Simulation summary

With ωB97M-V/SMD//B3LYP-D4, we obtain for Si-H bond cleavage in Si(GeH3)3-H (a cluster model of SiGe) by F⁻ in aqueous solution (3 extra explicit H2O, [etchant] = 1 M, associative pathway) (remark: this method missed its lab check) an electronic energy of the reactant complex relative to the separated reactants of -25.1 kJ/mol, an electronic energy of the first transition state relative to the separated reactants (Si-F forms) of 8.3 kJ/mol, an electronic energy of the intermediate relative to the separated reactants (adduct) of -11.4 kJ/mol, an electronic energy of the second transition state relative to the separated reactants (Si-H breaks and H transfer) of 72.3 kJ/mol and an electronic energy of the product complex relative to the separated reactants of -48.9 kJ/mol.
Calculations on the decomposition of adsorbed SiCl2OCH(CH2N(CH3)2)(CH3) to adsorbed SiClOCH(CH2N(CH3)2)(CH3) and an adsorbed chlorine atom on the silicon-terminated (111) surface of NiSi2 with optB88-vdW//rev-vdW-DF2 (remark: the same calculation in rev-vdW-DF2 missed its lab check) yield an activation barrier from the adsorbed reactant of 0.89 eV.
Calculations on the etch step (*Si)SiH3 + HF(g) + H2O(g) → *SiH + H2O(g) + SiH3F(g) (HF breaking the last Si-Si back bond, with H2O as the proton's relay) on Si(111) with a monolayer of H (one on each outermost Si atom) (lateral cell size: 1.15 nm²) with transition-state theory on HSE06-D3(BJ)//r2SCAN+rVV10 with a CCSD(T) cluster correction (remark: r2SCAN+rVV10 missed its lab check on barriers) yield a log10 of the rate constant of crossing the barrier in s⁻¹ (from the adsorbed state, 25 °C) of -16.2, a log10 of the rate constant of crossing the barrier in s⁻¹ (from the adsorbed state, 250 °C) of -5.4 and a log10 of the rate constant of crossing the barrier in s⁻¹ (from the adsorbed state, 600 °C) of 0.2.
With ωB97M-V//ωB97X-D3(BJ), we obtain for the gas-phase dissociative electron attachment e⁻ + InCl(OMe) → In(OMe)⁻ + Cl (remark: not checked against measurements) a thermochemical threshold energy at 0 K of 1.90 eV.
With r2SCAN+rVV10, we obtain for perovskite SrHfO3 with 2 substitutional Y_Sr and 1 V_Sr in 8 formula units (unstressed, most stable arrangement identified, Pm space group, pseudo-cubic notation with a ≤ b ≤ c) (remark: not checked against measurements) a lattice constant a of 4.015 Å, a lattice constant b of 4.040 Å, a lattice constant c of 4.050 Å, a volume per formula unit of 65.69 Å³, a mean bond angle at the anions that join octahedra of 152.7 degrees and a largest deviation of a cell angle from 90° of 0.9 degrees.
Calculations on the gas-phase dissociation HfOBr → HfBr + O with r2SCAN-D4//ωB97X-D3(BJ) (remark: not checked against measurements) yield a bond dissociation energy at 0 K of 7.93 eV.
With DFT (r2SCAN), we obtain for an In atom (neighbours O at 2.11, 2.11, 2.14, 2.17 and 2.20 Å; nearest metal Ga at 3.07 Å; 4.45 Å from the defect) at an O vacancy (charge +1; the missing O was bonded to 1 In, 1 Ga and 1 Zn; nearest metals Zn at 1.9 Å, Ga at 2.0 Å, In at 2.6 Å, Ga at 2.6 Å and In at 2.9 Å) in InGaZnO4 in the amorphous phase (remark: a learned potential made the glass; it may ionize in a larger cell; this form is never the stable one in HSE06) a net s spin on the atom (in its PAW sphere) of 0.004 electrons, a net p spin on the atom (in its PAW sphere) of 0.001 electrons and a net d spin on the atom (in its PAW sphere) of 0.001 electrons.
With r2SCAN+rVV10, we obtain for the band of the symmetric C-H stretch of CH3 bonded to Si (3 modes per cell) at the reacting site after the step O-H* + SiMe3(NMe2) → O-SiMe3* + HNMe2 on dried a-SiO2 with strained, exposed Si and 1.4 × 10¹⁴ free OH groups per cm² (slab model with a cell area of 1.5 nm²) (remark: not checked against measurements; one small patch, and a learned potential made the glass; the product may have lower forms) an infrared intensity (per cell, field normal to the surface) of 5.9 km/mol.